Relaxed structures from a DFT study of interstitial Si near the interface of Si4O5N2 on Si(001)

They can include metastable forms and reference structures, such as a clean host or a free molecule. Learned potentials proposed many of the starting structures, and made any amorphous part.

A periodic cell (H6N22O54Si155, charge -2), relaxed in r2SCAN:
237
Lattice="11.5491 0 0 0 11.5491 0 -0.5436 -0.5228 28.8671" pbc="T T T"
O 10.893 7.291 0.155
O 3.288 11.342 0.31
O 0.383 11.367 0.277
Si 10.287 11.433 0.483
Si 9.282 3.849 0.58
O 5.135 6.028 0.597
Si 4.925 11.244 0.645
Si 2.186 3.575 0.658
Si 4.545 7.533 0.659
Si 5.197 3.297 0.841
Si 9.449 7.452 0.998
Si 2.245 7.605 1.006
Si 1.828 11.371 1.107
Si 9.535 1.797 1.803
O 5.517 8.08 1.846
Si 9.523 9.596 1.938
Si 1.758 5.544 2.007
Si 5.465 1.463 2.135
Si 5.453 5.251 2.051
Si 1.809 1.846 2.219
Si 9.344 5.529 2.229
Si 5.497 9.669 2.303
Si 1.79 9.444 2.366
Si 7.559 1.747 3.256
Si 11.326 1.884 3.397
Si 7.362 5.637 3.42
Si 11.374 5.585 3.414
Si 7.591 9.679 3.378
Si 3.611 5.586 3.493
Si 11.307 9.485 3.496
Si 3.666 1.756 3.615
Si 3.647 9.591 3.741
Si 7.46 3.68 4.728
Si 7.468 7.643 4.7
Si 11.327 -0.07 4.769
Si 7.552 -0.036 4.807
Si 11.345 3.732 4.843
Si 11.321 7.527 4.793
Si 3.654 3.717 4.9
Si 3.655 7.537 4.865
Si 3.598 -0.063 5.035
Si 9.382 3.74 6.147
Si 9.381 7.567 6.122
Si 1.627 -0.07 6.242
Si 5.614 -0.072 6.196
Si 9.445 -0.067 6.181
Si 1.705 3.723 6.227
Si 5.597 3.72 6.196
Si 1.693 7.57 6.176
Si 5.6 7.595 6.166
Si 5.602 5.671 7.535
Si 9.387 5.669 7.525
Si 1.667 9.518 7.515
Si 5.562 9.534 7.51
Si 9.412 9.515 7.484
Si 1.678 1.827 7.603
Si 5.572 1.821 7.566
Si 9.417 1.84 7.553
Si 1.7 5.669 7.569
Si 3.605 9.549 8.846
Si 7.486 9.546 8.841
Si 3.634 1.81 8.908
Si 7.484 1.831 8.902
Si 3.653 5.689 8.906
Si 7.492 5.678 8.92
Si 11.314 5.684 8.923
Si 11.319 9.54 8.887
Si 11.32 1.836 8.951
Si 7.482 -0.101 10.236
Si 3.602 7.66 10.239
Si 7.447 7.652 10.21
Si 3.615 -0.116 10.26
Si 11.334 -0.104 10.3
Si 3.641 3.736 10.254
Si 7.477 3.74 10.259
Si 11.332 3.754 10.296
Si 11.327 7.649 10.26
Si 9.363 7.728 11.537
Si 5.554 -0.136 11.587
Si 9.382 -0.06 11.623
Si 1.732 3.733 11.636
Si 5.558 3.74 11.618
Si 9.388 3.719 11.612
Si 5.528 7.698 11.581
Si 1.729 -0.109 11.677
Si 1.702 7.637 11.652
Si 9.351 5.757 12.736
Si 5.577 1.761 12.938
Si 5.429 5.748 12.852
Si 1.751 1.824 13.043
Si 9.434 1.818 13.045
Si 1.679 5.668 12.964
Si 9.342 9.6 12.996
Si 1.747 9.542 13.088
Si 5.565 9.573 13.055
Si 7.425 5.862 14.012
Si 11.188 5.662 14.124
Si 11.264 9.622 14.315
Si -0.176 1.802 14.426
Si 3.729 1.792 14.359
Si 7.457 1.771 14.359
Si 3.587 5.714 14.362
Si 3.699 9.55 14.507
Si 7.485 9.685 14.489
Si 7.24 3.927 15.218
Si -0.29 7.594 15.428
Si 11.053 3.824 15.572
Si 7.435 7.611 15.59
Si 3.759 3.736 15.659
Si -0.11 -0.134 15.842
Si 3.665 -0.036 15.847
Si 3.666 7.576 15.867
Si 7.594 0.035 16.056
Si 8.951 3.914 16.666
Si 5.642 4.491 16.804
Si 9.403 7.136 16.752
Si 1.534 7.207 16.785
H 1.457 2.027 16.985
Si 0.832 5.019 17.001
Si 5.7 6.835 16.951
Si 1.787 10.798 17.018
Si 2.168 3.298 17.248
Si 5.536 -0.003 17.321
N 9.154 5.472 17.383
Si 9.707 -0.004 17.461
O 8.274 2.762 17.713
O 5.353 10.116 18.189
O 6.062 3.962 18.343
O 1.279 7.86 18.272
N 9.751 7.635 18.403
O 9.502 10.247 18.435
N 5.644 1.345 18.501
O 6.218 6.998 18.517
O 10.226 1.146 18.555
Si 6.905 2.594 18.599
O 2.836 3.21 18.753
Si 9.641 6.006 18.912
Si 1.862 -0.107 19.273
Si 9.395 8.951 19.4
O 11.026 5.404 19.497
Si 4.42 9.923 19.532
N 3.572 -0.119 19.647
O 3.415 8.638 19.579
Si 1.795 8.372 19.694
Si 4.563 1.282 19.906
N 1.091 1.452 19.922
Si 7.11 7.07 19.868
Si 10.921 1.335 20.021
N 7.807 8.653 19.988
O 7.481 2.299 20.085
N 8.443 5.919 20.115
N 1.208 9.976 20.123
Si 2.093 2.889 20.169
O 1.349 7.062 20.673
O 7.66 -0.351 20.772
O 1.373 4.265 20.823
Si 0.447 5.661 20.769
O 10.354 9.052 20.763
O 5.433 9.697 20.785
O 10.63 0.022 20.92
N 3.519 2.342 20.931
O 10.244 2.534 20.9
H 6.14 6.87 20.948
Si 7.034 9.729 21.04
Si 7.165 1.14 21.199
Si -0.1 10.207 21.19
N 5.509 1.068 21.4
Si 9.015 5.627 21.7
N 10.764 5.825 22.024
Si 9.325 2.674 22.243
O 8.639 4.136 22.212
H 3.301 0.121 22.314
Si 4.052 1.377 22.253
O 8.119 1.601 22.423
O 8.11 6.659 22.575
O 7.319 9.247 22.585
O 0.489 10.383 22.718
Si 7.232 7.798 23.301
O 5.639 7.416 23.373
O 10.225 2.475 23.57
H 1.362 4.832 23.704
Si 10.958 6.14 23.703
O 4.022 1.948 23.779
O 10.782 7.73 24.052
Si 0.969 10.88 24.201
H 7.059 4.383 24.312
N 0.858 5.455 24.322
O 3.219 8.079 24.35
O 2.465 -0.085 24.471
O 9.659 5.517 24.476
O 0.028 0.546 24.691
Si 4.703 7.5 24.689
Si 10.462 1.675 24.947
N 7.832 7.736 24.914
Si 3.563 0.978 25.022
N 0.859 9.458 25.148
N 7.103 4.936 25.157
Si 8.381 6.07 25.308
Si 10.884 8.732 25.328
O 4.593 6.009 25.365
O 9.776 9.906 25.419
O 4.875 0.174 25.512
O 9.161 0.918 25.556
Si 2.189 8.492 25.559
N 5.373 8.599 25.831
O 10.935 2.776 26.018
Si 1.346 5.542 25.973
Si 7.055 8.812 26.03
N 7.265 10.534 26.036
O 3.019 1.916 26.22
Si 5.727 5.127 26.157
O 1.818 7.066 26.241
Si 8.889 11.015 26.221
O 2.474 4.456 26.392
Si 5.935 -0.119 26.709
O 10.854 7.895 26.705
O 2.959 9.377 26.662
N 5.092 3.657 26.793
N 8.854 6.13 26.94
Si 3.397 3.285 27.04
N -0.001 5.252 27.01
Si 4.451 9.082 27.185
O 6.475 1.277 27.331
Si -0.404 3.618 27.368
O 6.281 6.018 27.409
Si 10.44 6.497 27.421
O 7.453 8.362 27.546
O 9.227 11.04 27.811
Si 6.075 2.747 27.935
Si 7.614 6.776 27.944
N 5.113 10.495 27.927
O 0.74 2.834 28.183
O 4.358 7.858 28.214
O 7.448 3.44 28.436
O 9.916 3.628 28.385
H 1.187 7.338 28.518
N 3.191 3.016 28.754

A periodic cell (H6N22O54Si155), relaxed in r2SCAN:
237
Lattice="11.5491 0 0 0 11.5491 0 -0.5436 -0.5228 28.8671" pbc="T T T"
O 10.908 7.296 0.172
O 3.292 11.326 0.313
O 0.386 11.353 0.293
Si 10.291 11.419 0.494
Si 9.292 3.843 0.563
O 5.128 6.023 0.58
Si 4.556 7.536 0.644
Si 4.934 11.251 0.617
Si 2.19 3.556 0.653
Si 5.19 3.279 0.824
Si 9.46 7.45 1.007
Si 2.257 7.592 1.006
Si 1.836 11.353 1.112
Si 9.548 1.789 1.803
O 5.536 8.069 1.833
Si 5.456 5.238 2.025
Si 1.778 5.528 2.011
Si 9.538 9.584 1.955
Si 5.471 1.452 2.13
Si 1.824 1.827 2.228
Si 9.366 5.515 2.222
Si 5.517 9.662 2.277
Si 1.803 9.426 2.371
Si 7.567 1.721 3.25
Si 11.337 1.861 3.404
Si 7.371 5.611 3.398
Si 11.389 5.56 3.419
Si 7.599 9.656 3.378
Si 3.633 5.563 3.494
Si 11.323 9.46 3.507
Si 3.682 1.725 3.624
Si 3.672 9.569 3.731
Si 7.467 3.655 4.708
Si 7.477 7.613 4.688
Si 7.562 -0.062 4.806
Si 11.354 3.706 4.85
Si 11.335 7.501 4.802
Si 11.343 11.452 4.777
Si 3.676 3.69 4.903
Si 3.678 7.515 4.862
Si 3.622 11.45 5.045
Si 9.375 3.709 6.134
Si 9.382 7.536 6.12
Si 1.646 -0.108 6.246
Si 9.452 -0.099 6.181
Si 1.723 3.687 6.223
Si 5.623 3.679 6.198
Si 1.715 7.537 6.174
Si 5.62 7.561 6.17
Si 5.638 11.433 6.212
Si 9.412 1.812 7.545
Si 5.626 5.631 7.536
Si 9.38 5.63 7.517
Si 1.683 9.477 7.522
Si 5.596 9.486 7.538
Si 9.414 9.482 7.491
Si 1.698 1.789 7.602
Si 5.603 1.779 7.579
Si 1.719 5.631 7.565
Si 3.659 1.768 8.906
Si 7.506 1.771 8.938
Si 11.319 1.812 8.921
Si 3.677 5.636 8.899
Si 7.504 5.64 8.94
Si 11.314 5.628 8.893
Si 3.627 9.501 8.854
Si 7.512 9.494 8.901
Si 11.324 9.492 8.88
Si 11.306 -0.127 10.249
Si 3.634 7.6 10.233
Si 11.317 7.578 10.229
Si 3.635 -0.157 10.258
Si 7.492 -0.155 10.311
Si 3.668 3.688 10.255
Si 7.502 3.696 10.27
Si 11.354 3.711 10.284
Si 7.498 7.592 10.279
Si 1.693 -0.111 11.584
Si 1.756 3.687 11.632
Si 5.58 3.697 11.629
Si 9.42 3.658 11.61
Si 1.691 7.549 11.581
Si 9.431 7.615 11.624
Si 5.545 7.665 11.611
Si 5.531 -0.158 11.658
Si 9.424 -0.152 11.668
Si 9.471 5.625 12.842
Si 5.523 5.705 12.858
Si 1.677 9.504 12.89
Si 1.72 1.765 13.03
Si 5.562 1.761 13.009
Si 9.429 1.765 13.034
Si 1.74 5.622 12.965
Si 5.587 9.529 13.128
Si 9.425 9.502 13.075
Si 7.509 5.766 14.047
Si -0.224 5.462 14.26
Si 3.683 5.728 14.328
Si 3.523 9.509 14.335
Si -0.203 1.721 14.417
Si 7.482 1.714 14.379
Si 3.661 1.821 14.403
Si -0.148 9.43 14.388
Si 7.538 9.615 14.534
Si 7.346 3.842 15.292
Si -0.085 7.383 15.549
Si 7.554 7.531 15.602
Si 3.62 3.817 15.735
Si -0.156 -0.215 15.79
Si -0.263 3.613 15.821
Si 3.777 -0.043 15.879
Si 3.818 7.453 16.042
Si 7.645 -0.024 16.063
Si 2.55 9.393 16.424
Si 9.084 3.853 16.765
Si 5.648 4.408 16.808
Si 9.52 7.076 16.787
Si 1.736 0.292 17.041
H 1.637 1.796 17.048
Si 5.86 6.737 16.995
Si 1.676 6.775 16.983
Si 1.71 4.309 17.071
Si 5.634 -0.054 17.357
N 9.323 5.42 17.43
Si 9.716 -0.049 17.477
O 8.326 2.757 17.806
O 5.439 10.108 18.267
O 6.049 3.926 18.362
O 1.385 7.631 18.36
N 9.793 7.626 18.427
O 10.272 1.108 18.535
N 5.687 1.328 18.468
O 6.335 6.93 18.547
O 9.499 10.225 18.462
Si 6.927 2.588 18.639
O 1.994 3.697 18.574
Si 9.735 6 18.969
Si 1.865 -0.067 19.364
Si 9.407 8.93 19.431
O 11.166 5.447 19.492
N 3.581 -0.132 19.619
O 3.444 8.625 19.626
Si 4.451 9.909 19.573
Si 1.837 8.321 19.749
Si 4.561 1.294 19.815
Si 7.177 7.046 19.925
Si 10.886 1.309 20.046
N 1.063 1.472 19.978
N 7.823 8.655 20.031
N 1.203 9.96 20.04
O 7.426 2.315 20.145
Si 1.94 3.022 20.054
N 8.519 5.909 20.147
N 3.503 2.503 20.585
O 7.577 -0.315 20.82
O 1.376 7.095 20.799
O 10.392 9.008 20.772
O 5.429 9.686 20.844
O 10.619 -0.027 20.908
O 10.155 2.485 20.9
Si 0.466 5.688 20.864
O 1.345 4.275 21.002
H 6.178 6.827 20.97
Si 7.034 9.731 21.087
Si -0.08 10.177 21.178
Si 7.066 1.168 21.259
N 5.385 1.136 21.37
Si 9.029 5.624 21.756
H 2.921 0.5 22.101
Si 3.894 1.596 22.091
N 10.757 5.839 22.06
O 8.625 4.135 22.241
Si 9.266 2.657 22.271
O 8.019 1.628 22.481
O 8.111 6.676 22.58
O 7.342 9.258 22.62
O 0.566 10.366 22.665
Si 7.24 7.804 23.331
O 5.65 7.422 23.372
O 10.203 2.445 23.56
O 3.949 2.047 23.657
Si 10.962 6.148 23.743
H 1.245 4.704 23.763
O 10.798 7.734 24.083
Si 1.016 10.884 24.163
N 0.866 5.454 24.326
O 3.229 8.086 24.336
O 2.522 -0.073 24.377
H 7.08 4.367 24.351
O 9.65 5.52 24.484
O 0.061 0.546 24.63
Si 4.71 7.509 24.688
Si 3.583 1.038 24.924
Si 10.498 1.667 24.942
N 7.838 7.741 24.935
N 0.878 9.479 25.125
N 7.109 4.945 25.18
Si 8.384 6.078 25.333
Si 10.905 8.752 25.349
O 4.919 0.274 25.425
O 4.599 6.024 25.374
O 9.789 9.915 25.43
Si 2.198 8.5 25.542
O 9.212 0.925 25.593
N 5.378 8.618 25.822
O 11.008 2.787 25.978
Si 1.351 5.55 25.979
Si 7.059 8.83 26.04
N 7.272 10.553 26.022
O 3.026 1.948 26.141
Si 5.729 5.142 26.171
O 1.812 7.079 26.223
Si 8.9 11.019 26.235
O 2.477 4.47 26.407
O 2.959 9.386 26.648
Si 5.935 -0.08 26.657
O 10.878 7.917 26.729
N 5.093 3.669 26.796
Si 3.4 3.284 27.019
N 0.004 5.258 27.02
N 8.866 6.154 26.959
Si 4.451 9.104 27.169
O 6.495 1.297 27.305
Si -0.397 3.616 27.35
O 6.287 6.035 27.421
Si 10.456 6.513 27.436
O 7.448 8.384 27.56
O 9.22 11.019 27.828
Si 6.076 2.751 27.928
N 5.097 10.54 27.88
Si 7.618 6.797 27.955
O 0.718 2.826 28.199
O 4.366 7.89 28.215
O 9.884 3.591 28.318
O 7.425 3.454 28.474
H 1.195 7.321 28.519
N 3.185 2.982 28.732

A periodic cell (H6N22O54Si155), relaxed in r2SCAN:
237
Lattice="11.5491 0 0 0 11.5491 0 -0.5436 -0.5228 28.8671" pbc="T T T"
O 10.936 7.303 0.179
O 0.4 11.327 0.294
O 3.311 11.307 0.317
Si 10.306 11.411 0.493
Si 2.216 3.542 0.629
Si 9.319 3.842 0.571
O 5.163 6.012 0.581
Si 4.575 7.519 0.643
Si 4.953 11.245 0.626
Si 5.224 3.276 0.818
Si 9.484 7.435 1.013
Si 2.275 7.565 0.999
Si 1.852 11.33 1.11
Si 9.56 1.776 1.802
O 5.545 8.053 1.839
Si 5.476 5.225 2.03
Si 1.79 5.501 2
Si 9.545 9.568 1.952
Si 5.485 1.447 2.128
Si 1.836 1.811 2.208
Si 9.375 5.502 2.234
Si 5.526 9.645 2.284
Si 1.815 9.397 2.362
Si 7.58 1.696 3.252
Si 11.352 1.834 3.394
Si 11.405 5.529 3.415
Si 7.382 5.586 3.413
Si 7.607 9.626 3.379
Si 3.639 5.532 3.491
Si 11.334 9.426 3.495
Si 3.686 1.701 3.616
Si 3.675 9.537 3.732
Si 7.477 3.623 4.719
Si 7.48 7.584 4.697
Si 11.365 3.672 4.845
Si 11.342 7.467 4.795
Si 11.352 11.416 4.759
Si 7.564 11.453 4.803
Si 3.678 3.658 4.905
Si 3.676 7.48 4.864
Si 3.618 11.421 5.037
Si 9.393 3.664 6.139
Si 9.391 7.489 6.116
Si 1.722 3.646 6.228
Si 5.623 3.635 6.202
Si 1.711 7.496 6.179
Si 5.616 7.516 6.172
Si 1.642 11.401 6.241
Si 5.635 11.389 6.203
Si 9.461 11.395 6.161
Si 9.422 1.744 7.525
Si 5.62 5.585 7.541
Si 9.391 5.586 7.522
Si 1.673 9.439 7.524
Si 5.583 9.441 7.532
Si 9.421 9.433 7.482
Si 1.683 1.742 7.604
Si 5.596 1.725 7.577
Si 1.71 5.588 7.571
Si 3.644 1.705 8.9
Si 7.52 1.698 8.907
Si 11.302 1.731 8.931
Si 3.665 5.584 8.902
Si 7.507 5.58 8.934
Si 11.314 5.58 8.919
Si 7.512 9.432 8.874
Si 11.316 9.438 8.892
Si 3.613 9.453 8.854
Si 3.643 3.623 10.241
Si 7.504 3.613 10.237
Si 3.616 7.55 10.233
Si 11.301 3.633 10.279
Si 7.498 7.536 10.26
Si 11.325 7.537 10.262
Si 3.615 11.336 10.266
Si 7.493 11.324 10.279
Si 11.302 11.348 10.291
Si 1.704 3.569 11.588
Si 5.583 3.593 11.572
Si 9.377 3.606 11.637
Si 1.699 7.493 11.633
Si 5.542 7.601 11.579
Si 9.414 7.564 11.63
Si 1.693 11.335 11.642
Si 5.542 11.324 11.618
Si 9.388 11.334 11.685
Si 5.528 5.601 12.759
Si 1.672 5.486 12.899
Si 9.395 5.589 12.87
Si 1.703 1.683 13.048
Si 5.551 1.677 12.981
Si 1.713 9.426 13.023
Si 9.358 1.702 13.057
Si 9.387 9.438 13.101
Si 5.577 9.473 13.077
Si 3.654 5.434 14.14
Si 7.418 5.794 14.074
Si 11.274 5.409 14.255
Si -0.255 1.62 14.4
Si 3.675 1.646 14.396
Si 7.407 1.713 14.428
Si -0.195 9.373 14.417
Si 3.625 9.43 14.419
Si 7.481 9.581 14.541
Si 7.232 3.884 15.312
Si 3.58 7.322 15.457
Si -0.256 7.339 15.59
Si 3.627 3.628 15.669
Si 7.306 7.541 15.684
Si -0.209 -0.277 15.828
Si 11.159 3.515 15.766
Si 3.717 -0.227 15.859
Si 7.566 -0.056 16.1
Si 1.656 6.351 16.452
Si 8.991 3.873 16.749
Si 5.505 4.458 16.835
Si 9.33 7.097 16.805
Si 1.657 4.037 16.873
Si 1.733 0.143 17.043
H 1.729 1.641 16.953
Si 5.55 6.821 17.188
Si 5.543 -0.138 17.42
N 9.237 5.428 17.439
Si 9.662 -0.023 17.492
O 8.255 2.745 17.761
Si 3.268 7.11 17.911
O 2.274 8.448 18.264
O 5.966 3.919 18.351
N 9.74 7.656 18.428
O 5.29 10.077 18.421
O 10.234 1.147 18.534
N 5.635 1.318 18.45
O 1.957 3.683 18.46
O 6.538 6.889 18.516
O 9.473 10.262 18.491
Si 6.867 2.591 18.603
Si 9.691 6.022 18.957
Si 1.838 0.04 19.392
O 11.131 5.465 19.437
Si 9.391 8.966 19.45
N 3.542 -0.027 19.715
Si 4.536 1.39 19.818
Si 1.952 8.595 19.863
Si 4.456 10.049 19.862
Si 10.852 1.39 20.038
N 1.03 1.569 19.956
Si 1.931 3.107 19.984
Si 7.197 7.1 19.968
O 7.396 2.371 20.107
N 7.815 8.726 20.088
N 1.153 10.12 20.097
N 8.533 5.963 20.188
O 3.494 8.826 20.348
O 1.308 7.214 20.527
N 3.489 2.612 20.561
Si 0.465 5.78 20.762
O 10.376 9.091 20.789
O 7.666 -0.198 20.88
O 10.585 0.084 20.949
O 10.127 2.578 20.881
O 1.383 4.402 20.9
H 6.154 6.893 20.976
O 5.54 9.939 21.042
Si 7.142 9.848 21.18
Si -0.131 10.283 21.221
Si 7.061 1.268 21.267
N 5.375 1.252 21.364
Si 9.084 5.704 21.774
N 10.822 5.929 22.031
H 2.868 0.658 22.111
Si 3.884 1.711 22.09
Si 9.279 2.732 22.283
O 8.69 4.228 22.295
O 7.981 1.773 22.495
O 8.173 6.764 22.59
O 7.484 9.352 22.698
O 0.509 10.437 22.713
O 5.721 7.522 23.374
Si 7.317 7.884 23.365
O 10.235 2.438 23.542
O 3.985 2.107 23.672
H 1.333 4.777 23.736
Si 11.026 6.201 23.726
O 10.857 7.783 24.078
Si 1.032 10.934 24.195
H 7.137 4.4 24.324
N 0.916 5.489 24.321
O 3.274 8.114 24.337
O 2.549 -0.031 24.358
O 9.712 5.575 24.47
O 0.103 0.598 24.708
Si 4.762 7.545 24.681
Si 3.615 1.071 24.918
Si 10.504 1.699 24.951
N 7.892 7.767 24.97
N 0.92 9.516 25.141
N 7.166 4.961 25.164
O 4.661 6.041 25.33
Si 8.437 6.099 25.332
O 4.94 0.289 25.426
Si 10.946 8.786 25.357
O 9.829 9.947 25.433
Si 2.24 8.529 25.542
O 9.214 0.945 25.581
N 5.418 8.625 25.845
O 10.962 2.845 25.98
Si 1.392 5.577 25.979
N 7.298 10.561 26.036
O 3.054 1.973 26.139
Si 5.776 5.154 26.147
Si 7.096 8.841 26.073
O 1.849 7.108 26.222
Si 8.922 11.04 26.235
O 2.525 4.503 26.404
Si 5.954 -0.073 26.661
O 10.906 7.939 26.732
O 3 9.408 26.652
N 5.133 3.686 26.784
Si 3.437 3.306 27.014
N 0.045 5.283 27.02
N 8.908 6.156 26.961
Si 4.483 9.107 27.184
O 6.516 1.305 27.304
Si -0.371 3.646 27.356
O 6.322 6.044 27.404
Si 10.493 6.533 27.44
O 7.484 8.387 27.59
O 9.246 11.042 27.827
Si 6.113 2.765 27.919
N 5.126 10.544 27.893
Si 7.654 6.791 27.957
O 0.766 2.83 28.153
O 4.383 7.887 28.223
O 7.479 3.453 28.444
O 9.953 3.63 28.382
H 1.222 7.298 28.511
N 3.22 2.987 28.725

A periodic cell (H6N22O54Si155), relaxed in r2SCAN:
237
Lattice="11.5491 0 0 0 11.5491 0 -0.5436 -0.5228 28.8671" pbc="T T T"
O 10.897 7.287 0.163
O 3.289 11.339 0.323
O 0.38 11.366 0.294
Si 10.286 11.432 0.491
Si 9.282 3.847 0.569
O 5.139 6.025 0.599
Si 4.926 11.244 0.649
Si 2.182 3.573 0.671
Si 4.548 7.53 0.662
Si 5.189 3.292 0.843
Si 9.451 7.449 1.001
Si 2.247 7.597 1.006
Si 1.828 11.366 1.115
Si 9.537 1.798 1.806
O 5.518 8.072 1.856
Si 9.525 9.59 1.941
Si 5.456 5.245 2.048
Si 1.763 5.541 2.016
Si 5.465 1.46 2.141
Si 1.813 1.839 2.231
Si 9.354 5.522 2.226
Si 5.499 9.662 2.303
Si 1.791 9.434 2.366
Si 7.561 1.738 3.258
Si 11.326 1.878 3.403
Si 7.369 5.624 3.415
Si 11.377 5.574 3.418
Si 7.593 9.668 3.377
Si 3.618 5.577 3.495
Si 11.309 9.474 3.495
Si 3.669 1.744 3.624
Si 3.649 9.581 3.74
Si 7.468 3.669 4.726
Si 7.472 7.631 4.692
Si 11.33 -0.082 4.765
Si 7.554 -0.049 4.805
Si 11.348 3.723 4.848
Si 11.326 7.517 4.79
Si 3.662 3.709 4.904
Si 3.661 7.527 4.862
Si 3.6 -0.078 5.037
Si 9.385 3.727 6.149
Si 9.383 7.553 6.113
Si 1.628 -0.085 6.238
Si 5.618 -0.092 6.193
Si 9.447 -0.084 6.176
Si 1.711 3.71 6.226
Si 5.607 3.704 6.196
Si 1.699 7.556 6.17
Si 5.607 7.581 6.16
Si 9.42 1.82 7.548
Si 5.611 5.659 7.531
Si 9.386 5.659 7.523
Si 1.671 9.502 7.509
Si 5.571 9.514 7.51
Si 9.419 9.496 7.479
Si 1.683 1.81 7.598
Si 5.581 1.799 7.561
Si 1.706 5.657 7.565
Si 3.609 9.526 8.837
Si 7.496 9.52 8.843
Si 3.641 1.789 8.897
Si 7.491 1.801 8.899
Si 11.324 1.815 8.942
Si 3.662 5.671 8.897
Si 7.495 5.672 8.923
Si 11.317 5.669 8.912
Si 11.326 9.516 8.88
Si 3.626 -0.138 10.245
Si 7.495 -0.134 10.235
Si 3.65 3.715 10.237
Si 7.479 3.719 10.236
Si 3.611 7.638 10.232
Si 7.461 7.64 10.232
Si 11.339 -0.129 10.286
Si 11.332 3.734 10.276
Si 11.334 7.628 10.257
Si 5.56 -0.167 11.577
Si 9.397 -0.093 11.621
Si 1.735 3.707 11.609
Si 5.566 3.724 11.6
Si 9.383 3.708 11.584
Si 1.708 7.598 11.646
Si 5.526 7.69 11.591
Si 9.386 7.709 11.558
Si 1.735 -0.138 11.654
Si 9.358 5.724 12.737
Si 5.451 5.726 12.84
Si 5.605 1.739 12.905
Si 1.745 1.795 13.012
Si 9.41 1.81 13.008
Si 1.688 5.623 12.956
Si 9.365 9.584 13.026
Si 1.758 9.511 13.065
Si 5.572 9.565 13.08
Si 7.439 5.852 14.012
Si 11.198 5.591 14.116
Si 3.741 1.746 14.294
Si 3.611 5.652 14.332
Si -0.238 9.545 14.334
Si -0.202 1.798 14.369
Si 7.46 1.756 14.354
Si 3.677 9.477 14.509
Si 7.497 9.673 14.508
Si 7.274 3.91 15.205
Si -0.276 7.5 15.43
Si 3.867 3.669 15.618
Si 11.083 3.774 15.611
Si 7.451 7.598 15.596
Si -0.226 -0.122 15.784
Si 3.737 -0.064 15.801
Si 3.686 7.487 15.853
Si 7.59 0.033 16.063
Si 8.963 3.888 16.675
Si 5.698 4.483 16.805
Si 1.557 7.091 16.775
Si 9.406 7.109 16.765
H 1.638 1.845 16.948
Si 1.734 0.218 16.997
Si 5.72 6.826 16.963
Si 2.283 3.445 17.225
Si 0.713 4.958 17.201
Si 5.555 0.007 17.349
N 9.132 5.449 17.39
Si 9.666 0.002 17.49
O 8.283 2.73 17.712
O 1.336 8.082 18.091
O 5.328 10.131 18.199
O 6.089 3.962 18.347
N 9.74 7.616 18.413
O 9.492 10.234 18.431
N 5.643 1.356 18.509
O 6.191 7.01 18.532
O 10.259 1.135 18.562
Si 6.921 2.589 18.613
O 2.845 3.132 18.722
Si 9.575 5.989 18.933
Si 1.863 -0.022 19.377
Si 9.379 8.94 19.405
O 10.925 5.353 19.55
Si 1.766 8.422 19.602
O 3.389 8.685 19.564
Si 4.418 9.947 19.558
N 3.567 -0.087 19.655
Si 4.569 1.318 19.925
Si 7.071 7.088 19.898
N 1.077 1.49 19.977
N 7.79 8.666 19.997
N 1.167 10.034 20.03
Si 10.896 1.353 20.059
O 7.488 2.297 20.095
N 8.384 5.926 20.131
Si 2.094 2.93 20.18
O 1.282 7.094 20.508
O 10.365 9.055 20.746
O 7.651 -0.334 20.784
O 1.382 4.316 20.78
Si 0.404 5.685 20.754
O 5.426 9.719 20.801
O 10.613 0.033 20.943
N 3.522 2.386 20.932
O 10.218 2.552 20.916
H 6.087 6.915 20.967
Si 7.032 9.745 21.064
Si 7.162 1.153 21.226
Si -0.108 10.218 21.179
N 5.5 1.095 21.409
Si 9 5.653 21.716
N 10.758 5.861 22.03
O 8.626 4.16 22.217
H 3.27 0.175 22.295
Si 4.044 1.419 22.27
Si 9.308 2.702 22.272
O 8.106 1.622 22.447
O 8.102 6.699 22.569
O 7.316 9.271 22.602
O 0.553 10.363 22.669
Si 7.225 7.82 23.325
O 5.636 7.436 23.38
O 10.217 2.508 23.585
Si 10.954 6.159 23.719
O 4.019 1.968 23.794
H 1.242 4.716 23.757
O 10.783 7.745 24.065
Si 0.982 10.877 24.179
H 7.053 4.387 24.324
N 0.856 5.464 24.317
O 3.219 8.093 24.351
O 2.47 -0.073 24.457
O 9.642 5.531 24.463
O 0.012 0.539 24.61
Si 4.699 7.511 24.699
Si 10.475 1.677 24.944
N 7.83 7.748 24.928
Si 3.561 0.985 25.036
N 0.859 9.47 25.138
N 7.096 4.947 25.164
Si 8.374 6.078 25.318
Si 10.885 8.746 25.344
O 4.587 6.02 25.371
O 9.778 9.917 25.429
O 4.875 0.184 25.515
O 9.178 0.93 25.57
Si 2.187 8.501 25.558
N 5.371 8.609 25.841
O 10.995 2.762 26.008
Si 1.341 5.546 25.974
Si 7.053 8.823 26.048
N 7.266 10.545 26.044
O 3.01 1.917 26.231
Si 5.719 5.136 26.165
O 1.804 7.073 26.23
Si 8.89 11.025 26.232
O 2.465 4.457 26.394
Si 5.935 -0.109 26.715
O 10.858 7.903 26.718
O 2.952 9.38 26.669
N 5.083 3.665 26.8
N 8.854 6.138 26.946
Si 3.389 3.29 27.047
N -0.005 5.25 27.014
Si 4.445 9.09 27.191
O 6.477 1.287 27.334
Si -0.4 3.612 27.364
O 6.277 6.027 27.415
Si 10.441 6.5 27.427
O 7.451 8.37 27.562
O 9.226 -0.503 27.822
Si 6.066 2.753 27.938
N 5.109 10.505 27.931
Si 7.612 6.781 27.95
O 0.723 2.834 28.21
O 4.356 7.869 28.226
O 9.888 3.603 28.342
O 7.425 3.453 28.464
H 1.189 7.323 28.518
N 3.182 3.017 28.762
